Computed values

Calculations on Sc diffusing by the vacancy mechanism in Ni2Si [No. 62] (substitutional on the Ni site, paired with a Ni vacancy, b < a < c setting) with RPBE on r2SCAN geometries (remark: not checked against measurements; activation energies built on it missed their lab check) yield an activation energy for migration in the [100] direction of 1.76 eV, an upper-bound migration barrier for diffusion in the (001) plane of 1.90 eV, an upper limit on the migration energy for diffusion in all three dimensions of 2.05 eV and an energy of the highest solute–vacancy exchange transition state above the lowest-energy solute–vacancy pair of 1.90 eV.
Calculations on Ga diffusing by the vacancy mechanism in ZrSi2 [No. 63] (replacing Si, paired with a vacancy on the Si sublattice, axis lengths c < a < b) with optB86b-vdW on r2SCAN geometries (remark: not checked against measurements; activation energies built on it missed their lab check) yield an activation energy for migration within the (010) plane of 1.11 eV, an upper limit on the migration energy for diffusion in all three dimensions of 1.79 eV and an energy of the highest solute–vacancy exchange transition state above the lowest-energy solute–vacancy pair of 0.79 eV.
Calculations on diffusion of the interstitial C along the (211) twin boundary in C11b WSi2 with r2SCAN meta-GGA (remark: not checked against measurements; some host atoms leave their sites in the lowest form) yield a migration barrier Em, [1-20] direction of 1.66 eV, a migration barrier Em, [21-5] direction of 1.66 eV, a lowest-direction migration energy relative to bulk of 0.78 eV and a migration barrier in the easiest direction minus the bulk's, plus the segregation energy of -2.01 eV.
With r2SCAN meta-GGA, we obtain for Bi diffusing by the vacancy mechanism in NbN [No. 187] (replacing nitrogen, with a nitrogen-site vacancy as its partner) (remark: not checked against measurements; an upper bound; activation energies built on it missed their lab check) an activation energy for migration within the (001) plane of 4.25 eV, an upper limit on the migration energy for diffusion in all three dimensions of 4.85 eV and an energy of the highest solute–vacancy exchange transition state above the lowest-energy solute–vacancy pair of 3.43 eV.
Calculations on migration of the Ir interstitial in WN [No. 221] with r2SCAN meta-GGA (remark: not checked against measurements) yield an Em (3D) of 4.97 eV, a highest saddle-point energy along the Ir diffusion path relative to bulk Ir of 7.99 eV, a true interstitial energy above the ground-state configuration on a host lattice site of 0.39 eV and an activation energy for migration as a true interstitial, with no stop on a host atom's site of 5.53 eV.
Calculations on migration of the Ag interstitial in AlV2C [No. 194] with optB86b-vdW on r2SCAN geometries (remark: not checked against measurements) yield an activation energy for migration within the (001) plane of 0.26 eV, an upper limit on the migration energy for diffusion in all three dimensions of 7.68 eV and a highest saddle-point energy along the Ag diffusion path relative to bulk Ag of 3.96 eV.
With RPBE on r2SCAN geometries, we obtain for Fe diffusing by the vacancy mechanism in Ti5Si3 [No. 193] (replacing titanium, with a titanium-site vacancy as its partner) (remark: not checked against measurements; a lower path may be missing; activation energies built on it missed their lab check) an activation energy for migration in the [001] direction of 2.51 eV, an upper limit on the migration energy for diffusion in all three dimensions of 2.67 eV and an energy of the highest solute–vacancy exchange transition state above the lowest-energy solute–vacancy pair of 2.35 eV.
Calculations on Al vacancy migration in Al3Ni2 [No. 164] (host-atom diffusion) with RPBE on r2SCAN geometries (remark: not checked against measurements; activation energies built on it missed their lab check) yield an activation energy for migration within the (001) plane of 0.64 eV and an upper limit on the migration energy for diffusion in all three dimensions of 0.92 eV.
Calculations on diffusion of the O vacancy along the (01-12) twin boundary in corundum Al2O3 (Q = 0) with DFT (PBEsol) (remark: the same calculation in r2SCAN missed its lab check; not relaxed in its magnetic state) yield a migration barrier Em, [01-1-1] direction of 3.22 eV, a lowest-direction migration energy relative to bulk of -0.94 eV and a migration barrier in the easiest direction minus the bulk's, plus the segregation energy of -1.06 eV.
With RPBE, we obtain for the Si adatom on Si-terminated C11b MoSi2(001) (ideal cut, lowest-energy termination) (remark: the same calculation in r2SCAN missed its lab check on pure metals' adatoms; this ideal face wouldn't be stable in equilibrium) a migration barrier of 0.73 eV.
With DFT (PBEsol), we obtain for diffusion of the Ti self-interstitial along the Σ3 (111)[1-10] symmetric tilt grain boundary in rock-salt TiN (remark: not checked against measurements) a migration barrier Em, [1-10] direction of 1.08 eV, a migration barrier Em, [11-2] direction of 1.08 eV, a lowest-direction migration energy relative to bulk of 0.99 eV and a migration barrier in the easiest direction minus the bulk's, plus the segregation energy of -0.65 eV.
With PBEsol on r2SCAN geometries, we obtain for Fe diffusing by the vacancy mechanism in AlIr [No. 221] (replacing aluminum, with an aluminum-site vacancy as its partner) (remark: not checked against measurements; activation energies built on it missed their lab check) an Em (3D) of 2.81 eV and an energy of the highest solute–vacancy exchange transition state above the lowest-energy solute–vacancy pair of 2.81 eV.
With RPBE on r2SCAN geometries, we obtain for Nb migration by the vacancy mechanism in TiSi [Pnma] (on Ti's site, paired with a vacancy of Ti, axes b < c < a) (remark: not checked against measurements; activation energies built on it missed their lab check) an activation energy for migration in the [010] direction of 3.67 eV, an upper limit on the migration energy for diffusion in all three dimensions of 4.08 eV and an energy of the highest solute–vacancy exchange transition state above the lowest-energy solute–vacancy pair of 3.67 eV.
With optB86b-vdW on r2SCAN geometries, we obtain for Cd diffusing by the vacancy mechanism in Ta2C [No. 164] (replacing tantalum, with a tantalum-site vacancy as its partner) (remark: not checked against measurements; activation energies built on it missed their lab check) an activation energy for migration within the (001) plane of 3.83 eV, an upper limit on the migration energy for diffusion in all three dimensions of 6.17 eV and an energy of the highest solute–vacancy exchange transition state above the lowest-energy solute–vacancy pair of 2.20 eV.
Calculations on migration of the He interstitial in anatase (TiO2) (path: the lowest for long-range travel, charge 0) with HSE06 hybrid DFT (remark: not checked against measurements) yield a migration barrier of 0.19 eV, a migration volume ΔVm = ∂Em/∂P of 1.3 Å^3, a slope of migration energy vs. tensile biaxial strain in the (001) plane of 22 meV/%, a min. dE_m/dε over orientations (uniaxial stress ∥ [100], tensile ε > 0) of -16 meV/% and a (∂Em/∂ε)_max over orientations, uniaxial stress along [100], tension positive of 34 meV/%.
With optB86b-vdW on r2SCAN geometries, we obtain for Au migration by the vacancy mechanism in MoN [Pnma] (on Mo's site, paired with a vacancy of Mo, axes b < c < a) (remark: not checked against measurements; the perfect host can distort, which makes this less sure; a structure wasn't relaxed in its final electronic state; activation energies built on it missed their lab check) an activation energy for migration in the [010] direction of 3.38 eV, an upper-bound migration barrier for diffusion in the (001) plane of 3.55 eV, an upper limit on the migration energy for diffusion in all three dimensions of 3.60 eV and an energy of the highest solute–vacancy exchange transition state above the lowest-energy solute–vacancy pair of 3.38 eV.
With RPBE, we obtain for diffusion of the pair of substitutional Ni and a vacancy on Al sites in bulk Al3Sc (remark: the same calculation in r2SCAN missed its lab check) a migration energy of 1.20 eV.
With HSE06 hybrid DFT, we obtain for migration of the Sb interstitial in hafnon (HfSiO4) (path: the lowest for long-range travel along one line, charge +3) (remark: not checked against measurements) a migration barrier of 1.94 eV.
Calculations on diffusion of O-site S via O vacancies in MgO [No. 225] (path: the lowest for long-range travel, charge +2) with r2SCAN meta-GGA (remark: not checked against measurements) yield a migration barrier of 2.49 eV, a migration volume ΔVm = ∂Em/∂P of 6.4 Å^3, a dE_m/dε for in-plane biaxial strain, (001) plane (ε > 0 in tension, min. over orientations) of -102 meV/%, a maximum ∂Em/∂ε_biax over orientations, (001) plane, tensile strain positive of -88 meV/%, a min. dE_m/dε over orientations (uniaxial stress ∥ [110], tensile ε > 0) of -144 meV/% and a (∂Em/∂ε)_max over orientations, uniaxial stress along [110], tension positive of 48 meV/%.
Calculations on Sc diffusing by the vacancy mechanism in Al2Pt [No. 225] (replacing aluminum, with an aluminum-site vacancy as its partner) with RPBE on r2SCAN geometries (remark: not checked against measurements; activation energies built on it missed their lab check) yield an Em (3D) of 0.89 eV and an energy of the highest solute–vacancy exchange transition state above the lowest-energy solute–vacancy pair of 0.39 eV.
With r2SCAN meta-GGA, we obtain for Cr diffusing by the vacancy mechanism in Zr [No. 194] (replacing zirconium, with a zirconium-site vacancy as its partner) (remark: not checked against measurements) an activation energy for migration within the (001) plane of 0.81 eV, an upper limit on the migration energy for diffusion in all three dimensions of 0.85 eV, an energy of the highest solute–vacancy exchange transition state above the lowest-energy solute–vacancy pair of 0.81 eV and an impurity–vacancy binding energy (positive if attractive) of 0.04 eV.
With PBEsol on r2SCAN geometries, we obtain for K diffusing by the vacancy mechanism in TiC [No. 225] (replacing titanium, with a titanium-site vacancy as its partner) (remark: not checked against measurements; an upper bound; a lower path may be missing; activation energies built on it missed their lab check) an Em (3D) of 5.47 eV and an energy of the highest solute–vacancy exchange transition state above the lowest-energy solute–vacancy pair of 1.39 eV.
With r2SCAN meta-GGA, we obtain for migration of the Rh interstitial in Ta [No. 136] (remark: not checked against measurements; activation energies built on it missed their lab check) an Em (3D) of 1.34 eV.
With r2SCAN meta-GGA, we obtain for diffusion of Ta-site Co via Ta vacancies in WC-type TaN (path: the lowest for long-range travel within one plane) (remark: not checked against measurements) a migration barrier of 2.92 eV.